1. initially bare VN(100), after replacing 1.5 N per nm² by 3 Cl each, reaction N(surface) + 3 HCl(g) → 3 Cl(surface) + NH3(g), 0.67 nm² cell: r²SCAN+rVV10 (remark: not checked against measurements; its electronic state is in doubt) mean reaction energy (from zero up to this coverage) -2.95 eV
2. reaction Ni(tmeda)* → Ni* + tmeda* on Al-terminated Ni2Al3(10-11), tmeda: tetramethylethylenediamine: RPBE//rev-vdW-DF2 (remark: the surface itself rearranges) activation barrier from the adsorbed reactant 1.44 eV
3. vertical heterostructure of one PtSe2 monolayer on one polar α-In2Se3-type In2Te3 monolayer, 2×2 on √3×√3 cells, rotated by 30°, the polar layer strained to fit, the polar layer's dipole towards PtSe2, which lies on its fourfold side: HSE06 on r²SCAN+rVV10 geometries (remark: not checked against measurements) valence band maximum relative to the vacuum above (at 0.40 of the way from Γ to K in the supercell's folded zone) -4.902 eV, share of the valence band maximum on layer 1 from the bottom 100 %, share of the valence band maximum on layer 2 from the bottom 0.00 %, conduction band minimum relative to the vacuum above (at M in the supercell's folded zone) -4.150 eV, share of the conduction band minimum on layer 1 from the bottom 6 %, share of the conduction band minimum on layer 2 from the bottom 94 %
4. AlN, boron–vacancy defect pair (B_Al–V_Al), charge -1, spin 1, about C1 symmetry, nucleus: N with 3 Al at 1.87 Å, 3.49 Å from the atom with the most spin: DD-PBE0 on HSE06 geometries isotropic ¹⁴N hyperfine coupling a 14.0 MHz, axial ¹⁴N hyperfine coupling b (A∥ = a + 2b) 17.5 MHz, quadrupole coupling eQVzz/h of ¹⁴N 5.00 MHz, net spin on the atom (in its Voronoi cell) 0.758 electrons
5. WC in P-6m2, gallium impurity atoms dissolved, rich limits set by the pure elements or spontaneous vacancies, ignoring other compounds: PBEsol on r²SCAN geometries (remark: the same calculation in r2SCAN missed its lab check) equilibrium activation energy of diffusion by W vacancies, from its most stable site (W-rich) 9.50 eV, equilibrium activation energy of diffusion by C vacancies, from its most stable site (W-rich) 5.47 eV, equilibrium activation energy of diffusion by W vacancies, from its most stable site (C-rich) 9.00 eV, equilibrium activation energy of diffusion by C vacancies, from its most stable site (C-rich) 6.94 eV
6. ordered In0.25Al0.75As in P-43m, calcium replacing aluminum, an ordered alloy, with the pure elements as reservoirs: r²SCAN with HSE06 band edges (remark: not converged with the cell's size; not checked against measurements) formation energy with Fermi level in mid gap 0.10 eV, most stable charge with Fermi level in mid gap -1 e
7. short-circuited metal-insulator-metal stack (metal: Mo(110), insulator: wurtzite Al0.67Sc0.33N(0001)), 8 cation planes thick, ordered alloy with zigzag chains of the rarer cation, bcc Mo strained to fit the film, abrupt single-domain model, with Nb in place of the metal of the electrode's first plane at its top interface, polarized toward the top interface, at the interface that the polarization points toward: r²SCAN+rVV10 (remark: not checked against measurements) areal density of contacts from the film's Al to the electrode's Nb 14.5 per nm², shortest length of contacts from the film's Al to the electrode's Nb 2.91 Å, mean length of contacts from the film's Al to the electrode's Nb 3.06 Å, areal density of contacts from the film's Sc to the electrode's Nb 16.9 per nm², shortest length of contacts from the film's Sc to the electrode's Nb 2.98 Å, mean length of contacts from the film's Sc to the electrode's Nb 3.61 Å
8. amorphous oxide with a metal composition of In:Ga:Zn = 1:1:2, O atom (neighbours Zn at 1.89 Å (which has 4 O), Zn at 1.96 Å (4 O), In at 2.14 Å (5 O); 2.31 Å from the defect) at an O vacancy (charge +2; the missing O was bonded to 2 In and 2 Zn; nearest metals Zn at 2.3 Å, In at 2.3 Å, In at 2.3 Å, Zn at 2.8 Å and Zn at 3.2 Å): HSE06 ΔSCF on r²SCAN geometries (remark: not checked against measurements; a learned potential made the glass; without the cell's charged background, about 0.2 eV higher per unit of positive charge) core-level O 1s binding-energy shift (relative to its element's mean in the defect-free film) -0.17 eV
9. monoclinic Ga2O3, aluminum–magnesium defect pair (Al_Ga–Mg_Ga), in its lowest form at each charge: DD-r²SCAN (remark: not checked against measurements) relaxation volume (charge -1, Fermi level at the valence band top) -0.2 Å³, relaxation volume (charge -1, Fermi level at the conduction band bottom) -7.4 Å³, slope of the formation energy with tensile biaxial strain in the (001) plane (charge -1, Fermi level at the valence band top) -10 meV/%, slope of the formation energy with tensile strain under uniaxial stress along [100] (charge -1, Fermi level at the valence band top) -3 meV/%
10. α-quartz SiO2(0001) with a geminal-silanol density of 9.7 nm⁻², plus 4.2 HCl/nm², recoil ejection of HCl from the surface, kick along the outward normal to the group HCl as a whole, which has no covalent bonds to the surface and whose H lies 0.93 Å below the highest atom, 1.44 nm² cell at 0 K, one trajectory after a recoil of 0.381 eV: r²SCAN molecular dynamics (remark: may be off, as the trajectory didn't conserve energy well) rise of the HCl (at 35.8 fs) 0.50 Å, rise of the HCl (at 74.8 fs) 1.02 Å, rise of the HCl (at 113.8 fs) 1.51 Å, rise of the HCl (at 157.3 fs) 2.01 Å, rise of the HCl (at 203.8 fs) 2.51 Å, rise of the HCl (at 254.8 fs) 3 Å
11. GaN, silver replacing gallium, charge -1, spin 1/2, about C3v symmetry, nucleus: Ga with 4 N at 1.92 to 1.96 Å, 1.92 Å from the atom with the most spin, mean of 3 alike: DD-PBE0 on HSE06 geometries (remark: the isotropic part lacks core polarization) isotropic ⁶⁹Ga hyperfine coupling a -51.6 MHz, axial ⁶⁹Ga hyperfine coupling b (A∥ = a + 2b) 0.75 MHz
12. ligand substitution [Zr(OH)2(H2O)6]²⁺ + C3H4O4 ⇄ [Zr(C3H3O4)(OH)(H2O)4]²⁺ + 3 H2O in aqueous medium, ligand, in any protonation state: malonate: PBE0-D3(BJ)/SMD//B3LYP-D4 with no outer waters (remark: not checked against measurements, and ωB97M-V/SMD's mean absolute error on binding constants is 9.3 log units) log10 of the equilibrium constant at 25 °C 6.7